At the r²SCAN level, delafossite copper gallium oxide shows an ε_inf of 5.47, an ionic contribution to the dielectric constant of 4.35, a refr. index of 2.34, an optical anisotropy Δn of 0.308, an electronic zero-frequency reflectivity R(0) of 0.161 and an electronic part of the polarisability (αel) of 6.22 Å³ per formula unit.
At the r²SCAN level, In2GaAlS6 in C2/c shows an ε_inf of 5.71, an ionic contribution to the dielectric constant of 5.46, a refr. index of 2.39, an optical anisotropy Δn of 0.063, an electronic zero-frequency reflectivity R(0) of 0.168 and an electronic part of the polarisability (αel) of 33.7 Å³ per formula unit.
At the r²SCAN+U and HSE06 level, KNiP3O9 in R3 shows an ε_inf of 2.30, an ionic contribution to the dielectric constant of 2.35, a refr. index of 1.52, an optical anisotropy Δn of 0.002, an electronic zero-frequency reflectivity R(0) of 0.042 and an electronic part of the polarisability (αel) of 14.9 Å³ per formula unit.
In the lab, CoF3 (R-3c) shows a refractive index of 1.703 (at 589 nm, in the basal plane). At the HSE level, CoF3 in C2/c shows an ε_inf of 2.94, a refr. index of 1.71, an optical anisotropy Δn of 0.067, an electronic zero-frequency reflectivity R(0) of 0.069 and an electronic part of the polarisability (αel) of 4.49 Å³ per formula unit.
At the r²SCAN level, Ba3(AsO4)2 (barium arsenate) in R-3m shows an ε_inf of 3.29, an ionic contribution to the dielectric constant of 15.3, a refr. index of 1.81, an optical anisotropy Δn of 0.018, an electronic zero-frequency reflectivity R(0) of 0.084 and an electronic part of the polarisability (αel) of 21.2 Å³ per formula unit.
At the HSE level, scheelite-type dysprosium vanadate shows an ε_inf of 4.32, a refr. index of 2.08, an optical anisotropy Δn of 0.086, an electronic zero-frequency reflectivity R(0) of 0.123 and an electronic part of the polarisability (αel) of 8.83 Å³ per formula unit.
According to r²SCAN and r²SCAN+rVV10, Sr2LaAgSe4 in P2/m (remark: has imaginary modes) has an ε_inf of 5.96, a refr. index of 2.44, an optical anisotropy Δn of 0.049, an electronic zero-frequency reflectivity R(0) of 0.175, an electronic part of the polarisability (αel) of 33.8 Å³ per formula unit and a highest polar LO phonon frequency of 211 cm-1.
At the r²SCAN and r²SCAN+rVV10 level, LiTlHPO3 in C2 shows an ε_inf of 3.36, an ionic contribution to the dielectric constant of 8.05, a refr. index of 1.83, an optical anisotropy Δn of 0.050, an electronic zero-frequency reflectivity R(0) of 0.086 and an electronic part of the polarisability (αel) of 9.93 Å³ per formula unit.
According to HSE, Sr2TaO3N in Immm has an ε_inf of 4.86, a refr. index of 2.20, an optical anisotropy Δn of 0.436, an electronic zero-frequency reflectivity R(0) of 0.141 and an electronic part of the polarisability (αel) of 13.8 Å³ per formula unit.
According to HSE, SiTe (silicon monotelluride) in Cmc2_1 has an ε_inf of 9.69, a refr. index of 3.11, an optical anisotropy Δn of 0.466, an electronic zero-frequency reflectivity R(0) of 0.264 and an electronic part of the polarisability (αel) of 10.2 Å³ per formula unit.
At the HSE level, Sr2YbRuO6 in P2_1/c shows an ε_inf of 4.92, a refr. index of 2.22, an optical anisotropy Δn of 0.011, an electronic zero-frequency reflectivity R(0) of 0.143 and an electronic part of the polarisability (αel) of 18.1 Å³ per formula unit.
According to r²SCAN+U and PBEsol+U, BiNiRhO6 in P4_2nm has an ε_inf of 16.8, an ionic contribution to the dielectric constant of 16.4, a refr. index of 4.09, an optical anisotropy Δn of 0.070, an electronic zero-frequency reflectivity R(0) of 0.369 and an electronic part of the polarisability (αel) of 20.7 Å³ per formula unit.
At the r²SCAN+U and HSE06 level, Sr2YCu2CoO7 in Ima2 shows an ε_inf of 4.50, an ionic contribution to the dielectric constant of 10.6, a refr. index of 2.12, an optical anisotropy Δn of 0.042, an electronic zero-frequency reflectivity R(0) of 0.129 and an electronic part of the polarisability (αel) of 21.5 Å³ per formula unit.
According to HSE, hexagonal rubidium magnesium fluoride in P6_3/mmc has an ε_inf of 2.06, a refr. index of 1.44, an optical anisotropy Δn of 0.002, an electronic zero-frequency reflectivity R(0) of 0.032 and an electronic part of the polarisability (αel) of 4.34 Å³ per formula unit.
At the HSE level, La6BO6N3 in Cmcm shows an ε_inf of 4.75, a refr. index of 2.18, an optical anisotropy Δn of 0.030, an electronic zero-frequency reflectivity R(0) of 0.138 and an electronic part of the polarisability (αel) of 33.4 Å³ per formula unit.
At the HSE level, Cu(AsF6)2 (copper(II) hexafluoroarsenate) in P-1 shows an ε_inf of 2.16, a refr. index of 1.47, an optical anisotropy Δn of 0.033, an electronic zero-frequency reflectivity R(0) of 0.036 and an electronic part of the polarisability (αel) of 11.7 Å³ per formula unit.
Experiment gives Ca3ZrSi2O9 (P21/c) a refractive index of 1.652 (baghdadite, at 589 nm, least principal value). According to HSE, baghdadite (Ca3ZrSi2O9) has an ε_inf of 3.00, a refr. index of 1.73, an optical anisotropy Δn of 0.025, an electronic zero-frequency reflectivity R(0) of 0.072 and an electronic part of the polarisability (αel) of 18.7 Å³ per formula unit.
According to r²SCAN, BaCaSn in Pnma has an ε_inf of 14.2, an ionic contribution to the dielectric constant of 11.9, a refr. index of 3.76, an optical anisotropy Δn of 0.168, an electronic zero-frequency reflectivity R(0) of 0.336 and an electronic part of the polarisability (αel) of 22.2 Å³ per formula unit.
At the HSE level, Zn2AlO2N in Cmc2_1 shows an ε_inf of 3.86, a refr. index of 1.96, an optical anisotropy Δn of 0.018, an electronic zero-frequency reflectivity R(0) of 0.106 and an electronic part of the polarisability (αel) of 7.88 Å³ per formula unit.
At the HSE level, BaTa2F12 in P1 shows an ε_inf of 2.06, a refr. index of 1.44, an optical anisotropy Δn of 0.017, an electronic zero-frequency reflectivity R(0) of 0.032 and an electronic part of the polarisability (αel) of 15.5 Å³ per formula unit.
At the HSE level, Gd3Cu3Sb4 in I-43d shows an ε_inf of 21.1, a refr. index of 4.59, an optical anisotropy Δn of 0.000, an electronic zero-frequency reflectivity R(0) of 0.412 and an electronic part of the polarisability (αel) of 46.2 Å³ per formula unit.
Experiment gives Pb2ScTaO6 (perovskite) a refractive index of 2.471 (single crystal, at 633 nm, prism critical angle). At the HSE level, cubic lead scandium tantalate in Fm-3m shows an ε_inf of 5.72, a refr. index of 2.39, an optical anisotropy Δn of 0.000, an electronic zero-frequency reflectivity R(0) of 0.168 and an electronic part of the polarisability (αel) of 19.6 Å³ per formula unit.
Experimentally, AlF3 (R-3c) has a refractive index of 1.38 (at 589 nm). According to HSE, beta-aluminum fluoride has an ε_inf of 1.78, a refr. index of 1.34, an optical anisotropy Δn of 0.007, an electronic zero-frequency reflectivity R(0) of 0.021 and an electronic part of the polarisability (αel) of 2.42 Å³ per formula unit.
According to HSE, Zn2Sn3O8 in C2/m has an ε_inf of 3.71, a refr. index of 1.93, an optical anisotropy Δn of 0.134, an electronic zero-frequency reflectivity R(0) of 0.100 and an electronic part of the polarisability (αel) of 18.2 Å³ per formula unit.
At the r²SCAN+U level, BiCoSeO6 in P-31c shows an ε_inf of 5.85, an ionic contribution to the dielectric constant of 20.3, a refr. index of 2.42, an optical anisotropy Δn of 0.073, an electronic zero-frequency reflectivity R(0) of 0.172 and an electronic part of the polarisability (αel) of 15.4 Å³ per formula unit.
At the r²SCAN and r²SCAN+rVV10 level, MgCdZn2Te4 in I-42m shows an ε_inf of 6.91, an ionic contribution to the dielectric constant of 2.66, a refr. index of 2.63, an optical anisotropy Δn of 0.005, an electronic zero-frequency reflectivity R(0) of 0.201 and an electronic part of the polarisability (αel) of 39.2 Å³ per formula unit.
According to r²SCAN, Ba2LaNbO6 in C2/m has an ε_inf of 4.49, an ionic contribution to the dielectric constant of 43.3, a refr. index of 2.12, an optical anisotropy Δn of 0.018, an electronic zero-frequency reflectivity R(0) of 0.129 and an electronic part of the polarisability (αel) of 20.8 Å³ per formula unit.
According to HSE, ErCuS2 in Pnma has an ε_inf of 6.35, a refr. index of 2.52, an optical anisotropy Δn of 0.130, an electronic zero-frequency reflectivity R(0) of 0.186 and an electronic part of the polarisability (αel) of 12.3 Å³ per formula unit.
At the r²SCAN and r²SCAN+rVV10 level, As2Te2Se in R-3m shows an ε_inf of 34.0, an ionic contribution to the dielectric constant of 185, a refr. index of 5.83, an optical anisotropy Δn of 2.070, an electronic zero-frequency reflectivity R(0) of 0.500 and an electronic part of the polarisability (αel) of 29.2 Å³ per formula unit.
According to HSE, Bi4MgO8 in P-1 has an ε_inf of 5.80, a refr. index of 2.41, an optical anisotropy Δn of 0.203, an electronic zero-frequency reflectivity R(0) of 0.171 and an electronic part of the polarisability (αel) of 29.1 Å³ per formula unit.
At the r²SCAN level, beta-bismuth niobate shows an ε_inf of 5.74, an ionic contribution to the dielectric constant of 39.9, a refr. index of 2.40, an optical anisotropy Δn of 0.120, an electronic zero-frequency reflectivity R(0) of 0.169 and an electronic part of the polarisability (αel) of 12.1 Å³ per formula unit.
At the r²SCAN level, AlTaO4 (aluminum tantalate) in I4_1md shows an ε_inf of 4.31, an ionic contribution to the dielectric constant of 25.2, a refr. index of 2.07, an optical anisotropy Δn of 0.027, an electronic zero-frequency reflectivity R(0) of 0.122 and an electronic part of the polarisability (αel) of 7.74 Å³ per formula unit.